DFT results

When an O atom (bonded to 1 In and 2 Ga; 3.98 Å from the defect) at interstitial H (charge -1; as H on metal; nearest metals In at 1.8 Å, In at 3.0 Å, Ga at 3.1 Å, Ga at 3.2 Å and Ga at 3.2 Å) in amorphous In-Ga-Zn-O (In:Ga:Zn = 1:4:1) is calculated with r2SCAN meta-GGA (remark: not checked against measurements; a learned potential made the glass; usually not the lowest form at this charge; includes a lasting rearrangement of the glass; without the cell's charged background, about 0.2 eV higher per unit of positive charge; with the core hole its sign may differ), the initial-state oxygen 1s core-electron binding energy minus its mean value in the film without defects is 0.19 eV and the O 1s binding energy shift in the initial-state approximation, relative to the same atom without the defect is -0.29 eV. When an O atom (bonded to 2 In and 1 Zn; 3.28 Å from the defect) at an O vacancy with one H 2.1 Å away (charge -1; as H on metal; the missing O was bonded to 2 In and 2 Zn; the metals nearest to the vacant site are In at 1.4 Å, Zn at 2.2 Å, Zn at 2.6 Å, Zn at 2.7 Å and In at 2.7 Å) in amorphous In-Ga-Zn-O (In:Ga:Zn = 5:1:6) is calculated with r2SCAN meta-GGA (remark: not checked against measurements; a learned potential made the glass; the structure isn't a minimum in HSE06; it may ionize in a larger cell; metals trap two of the electrons, and in HSE06 such forms are almost never as stable as charge +1; without the cell's charged background, about 0.2 eV higher per unit of positive charge; with the core hole its sign may differ), the initial-state oxygen 1s core-electron binding energy minus its mean value in the film without defects is 0.03 eV and the O 1s binding energy shift in the initial-state approximation, relative to the same atom without the defect is 0.07 eV. We ran r2SCAN meta-GGA on an O atom (bonded to 3 Ga; 3.51 Å from the defect) at an O vacancy holding one H (charge -1; as H on metal; the missing O was bonded to 3 Ga; nearest metals Ga at 1.4 Å, Ga at 1.5 Å, Ga at 2.6 Å, Ga at 2.8 Å and Ga at 3.4 Å) in non-crystalline Ga2O3 (remark: not checked against measurements; a learned potential made the glass; the structure isn't a minimum in HSE06; metals trap two of the electrons; without the cell's charged background, about 0.2 eV higher per unit of positive charge; with the core hole its sign may differ) and found that its initial-state oxygen 1s core-electron binding energy minus its mean value in the film without defects is -0.36 eV and its O 1s binding energy shift in the initial-state approximation, relative to the same atom without the defect is -0.51 eV. When an O atom (of a hydroxyl; neighbours Zn at 2.05 Å (which has 5 O), In at 2.21 Å (5 O), In at 2.50 Å (7 O); H at 0.979 Å; 0.98 Å from the defect) at interstitial H (charge -1; as a hydroxyl; nearest metals Zn at 2.6 Å, In at 2.9 Å, In at 2.9 Å, Ga at 3.0 Å and In at 3.1 Å) in amorphous In-Ga-Zn-O (In:Ga:Zn = 3:1:1) is calculated with r2SCAN meta-GGA (remark: not checked against measurements; a learned potential made the glass; it may ionize in a larger cell; metals trap two of the electrons, and in HSE06 such forms are almost never as stable as charge +1; without the cell's charged background, about 0.2 eV higher per unit of positive charge; with the core hole its sign may differ), the initial-state oxygen 1s core-electron binding energy minus its mean value in the film without defects is -0.32 eV and the O 1s binding energy shift in the initial-state approximation, relative to the same atom without the defect is -0.49 eV. When an O atom (neighbours Zn at 1.99 Å (which has 4 O), In at 2.09 Å (5 O), In at 2.14 Å (5 O), In at 2.21 Å (6 O)) in amorphous In-Zn-O with In:Zn = 2:1 (defect-free, melt-quenched sample 6) is calculated with r2SCAN meta-GGA (remark: not checked against measurements; a learned potential made the glass), the initial-state oxygen 1s core-electron binding energy minus its mean value in the film without defects is -0.04 eV. When an O atom (bonded to 1 In and 2 Ga; 3.30 Å from the defect) at an O vacancy holding one H (charge -1; as H on metal; the missing O was bonded to 1 In, 1 Ga and 1 Zn; nearest metals Ga at 1.8 Å, Zn at 2.1 Å, In at 2.6 Å, Zn at 3.0 Å and Ga at 3.2 Å) in amorphous In-Ga-Zn-O (In:Ga:Zn = 1:2:1) is calculated with r2SCAN meta-GGA (remark: not checked against measurements; a learned potential made the glass; it may ionize in a larger cell; metals trap two of the electrons, and in HSE06 such forms are almost never as stable as charge +1; without the cell's charged background, about 0.2 eV higher per unit of positive charge; with the core hole its sign may differ), the initial-state oxygen 1s core-electron binding energy minus its mean value in the film without defects is 0.20 eV and the O 1s binding energy shift in the initial-state approximation, relative to the same atom without the defect is -0.26 eV. We ran r2SCAN meta-GGA on an O atom (bonded to 1 In and 2 Ga; to 2 In and 2 Ga without the defect; 3.48 Å from the defect) at interstitial H (charge +1; as a hydroxyl; nearest metals Ga at 2.5 Å, In at 2.6 Å, Ga at 2.7 Å, In at 2.9 Å and Ga at 2.9 Å) in amorphous In-Ga-Zn-O (In:Ga:Zn = 2:3:1) (remark: not checked against measurements; a learned potential made the glass; without the cell's charged background, about 0.2 eV higher per unit of positive charge; with the core hole its sign may differ) and found that its initial-state oxygen 1s core-electron binding energy minus its mean value in the film without defects is 0.78 eV and its O 1s binding energy shift in the initial-state approximation, relative to the same atom without the defect is 0.01 eV. When an O atom (bonded to 2 Ga and 1 Zn; 2.39 Å from the defect) at an O vacancy (charge +2; the missing O was bonded to 2 Ga and 1 Zn; nearest metals Zn at 2.1 Å, Ga at 2.4 Å, Ga at 2.6 Å, Ga at 2.9 Å and Ga at 3.2 Å) in amorphous Ga-Zn-O with Ga:Zn = 5:1 is calculated with r2SCAN meta-GGA (remark: not checked against measurements; a learned potential made the glass; without the cell's charged background, about 0.2 eV higher per unit of positive charge; with the core hole its sign may differ), the initial-state oxygen 1s core-electron binding energy minus its mean value in the film without defects is 0.15 eV and the O 1s binding energy shift in the initial-state approximation, relative to the same atom without the defect is 0.44 eV.